When Hg2Mn4Ba3As4 [C2/m] is calculated with r2SCAN meta-GGA, the crystal density is 6.75 g cm⁻³, the decomposition energy (negative if stable) is 25 meV atom⁻¹, the atomization energy per atom is 3.29 eV/atom and the density of states at the Fermi level is 0.29 per eV per atom.

We ran r2SCAN+rVV10 on SF2 [P4_2/mnm] and found that its heat of formation is -0.60 eV/atom.

When AgAsO3 [C2/c] is calculated with r2SCAN meta-GGA, the modulus of rigidity is 11 GPa and the Young modulus is 31 GPa.

When PdRuFe2P4 [P2_1/m] is calculated with r2SCAN+rVV10, the heat of formation is -0.46 eV/atom.

We ran r2SCAN meta-GGA on ZnSi2O5 [Cmme] and found that its magnetic moment per atom is 0.00 μ_B/atom.

When Mg3La2Ge3 [P6_3/mmc] is calculated with r2SCAN meta-GGA, the cell volume per atom is 25.3 A^3/atom.

We ran r2SCAN meta-GGA on VNb2O3 [P4/mmm] and found that its crystal density is 6.64 g cm⁻³, its decomposition energy (negative if stable) is 39 meV atom⁻¹, its atomization energy per atom is 6.54 eV/atom and its density of states at the Fermi level is 0.40 per eV per atom.

When Sr3Fe2B4C4AsP [Pcca] is calculated with r2SCAN meta-GGA, the cell volume per atom is 14.0 A^3/atom.

We ran r2SCAN+D4 on the (02-21) facet of S [R-3] and found that its γ_surf is 0.15 J m⁻².

When ScIn3O3 [Cm] is calculated with r2SCAN meta-GGA, the heat of formation is -1.92 eV/atom.

When MnGeSi2N5 [P2_1/c] is calculated with r2SCAN meta-GGA, the cell volume per atom is 11.3 A^3/atom.

We ran r2SCAN meta-GGA on Al4Y2Sr6O15 [C2] and found that its magnetic moment per atom is 0.00 μ_B/atom.